Simulation summary

Crystal  System  Method  Remark  Core-level Ti 2p3/2 binding energy (from the Fermi level, calibrated to one measured line) [eV]
clean TiN(100)  surface Ti atom (bonded to 5 N, and to Cl of the adsorbate; 0.1 Å above the adsorbate-free surface's top heavy atom) beside reacted HCl (split into Cl (on Ti) and H (on Ti)), surface coverage 0.86 nm⁻²  PBEsol ΔSCF on r2SCAN+rVV10 geometries  its lab check passed, but had no case like this; its calibration, in a metal, may not carry over; other products may be lower  455.24